Simulation summary

Within DFT-PBEsol, (Ba,Nb)-codoped ZrO2 in the non-polar Pbcn phase, with Ba on 6.25% and Nb on 12.5% of cation sites (stress-free, one quasi-random Zr26Nb4Ba2O64 cell) (remark: not checked against measurements) is found to have an energy relative to the polar orthorhombic Pca2_1 phase of 19.3 meV per formula unit. Ca-doped monoclinic Hf0.75Zr0.25O2 (P21/c) with Ca on 3.12% of cation sites and charge-compensating vacancies on 1.56% of O sites (stress-free, one quasi-random Hf23Zr8CaO63 cell) was studied in HSE06 on r²SCAN+rVV10 geometries (remark: not checked against measurements), where its energy relative to the polar orthorhombic Pca2_1 phase equals -61.4 meV per formula unit. Ca-doped monoclinic Hf0.25Zr0.75O2 (P21/c) with Ca on 6.25% of cation sites and charge-compensating vacancies on 3.12% of O sites (stress-free, one quasi-random Zr23Hf7Ca2O62 cell) was studied in HSE06 on r²SCAN+rVV10 geometries (remark: not checked against measurements), where its energy relative to the polar orthorhombic Pca2_1 phase equals -52.6 meV per formula unit. Within HSE06 on r²SCAN+rVV10 geometries, m-phase HfO2 (P21/c) containing magnesium at 6.25% and molybdenum at 6.25% of all cations (stress-free, one quasi-random Hf28Mg2Mo2O64 cell) (remark: not checked against measurements) is found to have an energy relative to the polar orthorhombic Pca2_1 phase of -59.3 meV per formula unit. (Sc,W)-codoped HfO2 in the non-polar Pbcn phase, with Sc on 6.25% and W on 3.12% of cation sites (stress-free, one quasi-random Hf29Sc2WO64 cell) was studied in DFT (LDA) (remark: not checked against measurements), where its energy relative to the polar orthorhombic Pca2_1 phase equals 110.5 meV per formula unit. Ge/Ti co-doped tetragonal Hf0.5Zr0.5O2 (P42/nmc) with 6.25% Ge and 6.25% Ti on the cation sites (stress-free, one quasi-random Hf14Zr14Ge2Ti2O64 cell) was studied in DFT (LDA) (remark: the same calculation in r2SCAN+rVV10 missed its lab check), where its energy relative to the polar orthorhombic Pca2_1 phase equals -4.6 meV per formula unit. Within HSE06 on r²SCAN+rVV10 geometries, Ba-doped monoclinic Hf0.75Zr0.25O2 (P21/c) with Ba on 6.25% of cation sites and charge-compensating vacancies on 3.12% of O sites (stress-free, one quasi-random Hf23Zr7Ba2O62 cell) (remark: not checked against measurements) is found to have an energy relative to the polar orthorhombic Pca2_1 phase of -36.6 meV per formula unit. Within DFT-r2SCAN, m-phase Hf0.5Zr0.5O2 (P21/c) containing scandium at 9.38% and vanadium at 9.38% of all cations (stress-free, one quasi-random Hf13Zr13Sc3V3O64 cell) (remark: not checked against measurements) is found to have an energy relative to the polar orthorhombic Pca2_1 phase of -41.5 meV per formula unit. Within DFT-PBEsol, m-phase HfO2 (P21/c) containing gallium at 9.38% and vanadium at 9.38% of all cations (stress-free, one quasi-random Hf26Ga3V3O64 cell) (remark: not checked against measurements) is found to have an energy relative to the polar orthorhombic Pca2_1 phase of -50.0 meV per formula unit. non-polar orthorhombic (Pbcn) Hf0.75Zr0.25O2 with Ba on 3.12% of the cation sites and compensating vacancies on 1.56% of the O sites (stress-free, one quasi-random Hf23Zr8BaO63 cell) was studied in HSE06 on r²SCAN+rVV10 geometries (remark: not checked against measurements), where its energy relative to the polar orthorhombic Pca2_1 phase equals 19.5 meV per formula unit. Within r²SCAN+rVV10, cation–anion co-doped tetragonal Hf0.5Zr0.5O2 (P42/nmc) with Y on 3.12% of cation sites and F on 1.56% of anion sites (stress-free, one quasi-random Zr16Hf15YO63F cell) (remark: this method missed its lab check) is found to have an energy relative to the polar orthorhombic Pca2_1 phase of 52.3 meV per formula unit. Within DFT-r2SCAN, monoclinic (P21/c) Hf0.5Zr0.5O2 with Pr on 6.25% of the cation sites and compensating vacancies on 1.56% of the O sites (stress-free, one quasi-random Hf15Zr15Pr2O63 cell) (remark: not checked against measurements) is found to have an energy relative to the polar orthorhombic Pca2_1 phase of -31.6 meV per formula unit. Eu-doped monoclinic HfO2 (P21/c) with Eu on 12.5% of cation sites and charge-compensating vacancies on 3.12% of O sites (stress-free, one quasi-random Hf28Eu4O62 cell) was studied in DFT-PBEsol (remark: not checked against measurements), where its energy relative to the polar orthorhombic Pca2_1 phase equals -29.3 meV per formula unit. Within DFT-PBEsol, Ge-doped m-Hf0.75Zr0.25O2 (P21/c), 3.12 cat% Ge (stress-free, one quasi-random Hf23Zr8GeO64 cell) (remark: not checked against measurements) is found to have an energy relative to the polar orthorhombic Pca2_1 phase of -56.1 meV per formula unit. Zn/Mo co-doped tetragonal ZrO2 (P42/nmc) with 6.25% Zn and 6.25% Mo on the cation sites (stress-free, one quasi-random Zr28Zn2Mo2O64 cell) was studied in DFT-PBEsol (remark: the same calculation in r2SCAN+rVV10 missed its lab check; the tetragonal cell is distorted, and is tetragonal only on average), where its energy relative to the polar orthorhombic Pca2_1 phase equals -1.9 meV per formula unit. Within DFT-r2SCAN, antipolar orthorhombic (Pbca) Hf0.5Zr0.5O2 with N on 1.56% of the anion sites and F on 1.56% of the anion sites (stress-free, one quasi-random Hf16Zr16O62NF cell) (remark: not checked against measurements) is found to have an energy relative to the polar orthorhombic Pca2_1 phase of -12.7 meV per formula unit. cation–anion co-doped tetragonal ZrO2 (P42/nmc) with Sc on 3.12% of cation sites and Cl on 1.56% of anion sites (stress-free, one quasi-random Zr31ScO63Cl cell) was studied in HSE06 on r²SCAN+rVV10 geometries (remark: the same calculation in r2SCAN+rVV10 missed its lab check), where its energy relative to the polar orthorhombic Pca2_1 phase equals 38.1 meV per formula unit. Within DFT-r2SCAN, m-phase HfO2 (P21/c) containing aluminum at 6.25% and vanadium at 6.25% of all cations (stress-free, one quasi-random Hf28Al2V2O64 cell) (remark: not checked against measurements) is found to have an energy relative to the polar orthorhombic Pca2_1 phase of -48.7 meV per formula unit. Within r²SCAN+rVV10, antipolar Pbca ZrO2 co-doped with 6.25% Sc on the cation sublattice and 3.12% H on the anion sublattice (stress-free, one quasi-random Zr30Sc2O62H2 cell) (remark: not checked against measurements) is found to have an energy relative to the polar orthorhombic Pca2_1 phase of -12.1 meV per formula unit. Within DFT-PBEsol, (Ba,Ta)-codoped Hf0.5Zr0.5O2 in the non-polar Pbcn phase, with Ba on 6.25% and Ta on 12.5% of cation sites (stress-free, one quasi-random Hf13Zr13Ta4Ba2O64 cell) (remark: not checked against measurements) is found to have an energy relative to the polar orthorhombic Pca2_1 phase of 9.7 meV per formula unit. Sr-doped monoclinic Hf0.75Zr0.25O2 (P21/c) with Sr on 6.25% of cation sites and charge-compensating vacancies on 3.12% of O sites (stress-free, one quasi-random Hf23Zr7Sr2O62 cell) was studied in DFT-r2SCAN (remark: not checked against measurements), where its energy relative to the polar orthorhombic Pca2_1 phase equals -33.0 meV per formula unit. Within r²SCAN+rVV10, Ge/Ce co-doped tetragonal Hf0.5Zr0.5O2 (P42/nmc) with 6.25% Ge and 6.25% Ce on the cation sites (stress-free, one quasi-random Hf14Zr14Ge2Ce2O64 cell) (remark: this method missed its lab check) is found to have an energy relative to the polar orthorhombic Pca2_1 phase of -36.2 meV per formula unit. nitrogen- and fluorine-codoped monoclinic HfO2, space group P21/c, with N on 1.56% and F on 1.56% of anion sites (stress-free, Hf32O62NF cell) was studied in HSE06 on r²SCAN+rVV10 geometries (remark: not checked against measurements), where its energy relative to the polar orthorhombic Pca2_1 phase equals -73.0 meV per formula unit. a monoclinic (P21/c) ZrO2 supercell with 6.25 Al atoms per 100 cation sites and 1.56 compensating vacancies per 100 O sites, with the dopants filling consecutive cation planes stacked along [001] of the polar phase (stress-free, Zr30Al2O63 cell) was studied in DFT (LDA) (remark: not checked against measurements), where its energy relative to the polar orthorhombic Pca2_1 phase equals -29.2 meV per formula unit. t-phase Hf0.5Zr0.5O2 (P42/nmc) with 6.25% Ag (cation-site basis) and 4.69% compensating O vacancies (O-site basis) (stress-free, one quasi-random Hf15Zr15Ag2O61 cell) was studied in r²SCAN+rVV10 (remark: this method missed its lab check; the tetragonal cell is distorted, and is tetragonal only on average), where its energy relative to the polar orthorhombic Pca2_1 phase equals -18.0 meV per formula unit. La/P co-doped tetragonal Hf0.5Zr0.5O2 (P42/nmc) with 6.25% La and 6.25% P on the cation sites (stress-free, one quasi-random Hf14Zr14La2P2O64 cell) was studied in DFT (LDA) (remark: the same calculation in r2SCAN+rVV10 missed its lab check; the polar phase is strongly distorted; a more distorted form of the stress-free polar phase is lower; the tetragonal cell is distorted, and is tetragonal only on average), where its energy relative to the polar orthorhombic Pca2_1 phase equals -122.9 meV per formula unit. Within HSE06 on r²SCAN+rVV10 geometries, monoclinic (P21/c) ZrO2 with Sc on 12.5% of the cation sites and Mo on 6.25% of the cation sites (stress-free, one quasi-random Zr26Sc4Mo2O64 cell) (remark: not checked against measurements) is found to have an energy relative to the polar orthorhombic Pca2_1 phase of -57.3 meV per formula unit. monoclinic (P21/c) HfO2 with Ca on 6.25% of the cation sites and Nb on 12.5% of the cation sites (stress-free, one quasi-random Hf26Nb4Ca2O64 cell) was studied in DFT (LDA) (remark: not checked against measurements), where its energy relative to the polar orthorhombic Pca2_1 phase equals -64.0 meV per formula unit. m-phase ZrO2 (P21/c) containing scandium at 6.25% and vanadium at 6.25% of all cations (stress-free, one quasi-random Zr28Sc2V2O64 cell) was studied in DFT (LDA) (remark: not checked against measurements), where its energy relative to the polar orthorhombic Pca2_1 phase equals -37.0 meV per formula unit. Within DFT (LDA), monoclinic (P21/c) HfO2 with Y on 6.25% of the cation sites and Mo on 3.12% of the cation sites (stress-free, one quasi-random Hf29Y2MoO64 cell) (remark: not checked against measurements) is found to have an energy relative to the polar orthorhombic Pca2_1 phase of -40.9 meV per formula unit. tetragonal (P42/nmc) HfO2 with Mg on 6.25% of the cation sites and W on 6.25% of the cation sites (stress-free, one quasi-random Hf28Mg2W2O64 cell) was studied in HSE06 on r²SCAN+rVV10 geometries (remark: the same calculation in r2SCAN+rVV10 missed its lab check; the tetragonal cell is distorted, and is tetragonal only on average), where its energy relative to the polar orthorhombic Pca2_1 phase equals 27.2 meV per formula unit. oxygen-deficient monoclinic HfO2 (P21/c) with Y at a cation fraction of 12.5%, compensating vacancies at 3.12% of the oxygen positions and plane-by-plane dopant filling of contiguous cation planes normal to the polar cell's b axis (stress-free, Hf28Y4O62 cell) was studied in HSE06 on r²SCAN+rVV10 geometries (remark: not checked against measurements), where its energy relative to the polar orthorhombic Pca2_1 phase equals -36.8 meV per formula unit.